DFT results

[OFR2] TiMoPtAl₃ in Amm2, no. 38: ΔEf = -0.59 eV atom⁻¹